{"formula": "gas-phase ligand exchange Al(CH3CH(CH3)O)(CH3)2 + Si2H6 → AlH(CH3)2 + CH3CH(CH3)OSiH2SiH3", "xc": "transition-state theory with Eckart tunneling on ωB97M-V//ωB97X-D3(BJ)", "remark": "not checked against measurements; overstated, as the saddle lies below the reactants", "log10 of the reaction probability per collision (100 °C, high-pressure limit)": -8.5, "log10 of the reaction probability per collision (200 °C, high-pressure limit)": -7.3, "log10 of the reaction probability per collision (300 °C, high-pressure limit)": -7.0, "log10 of the reaction probability per collision (400 °C, high-pressure limit)": -6.9}
{"formula": "MgO", "sg": "Fm-3m", "case": "C on Mg's site, charge +2, C relaxed off the site", "xc": "r2SCAN", "on-site force constant of C (softest direction) [eV/Å²]": 21.3, "on-site force constant of C (intermediate direction) [eV/Å²]": 67.8, "on-site force constant of C (stiffest direction) [eV/Å²]": 67.8}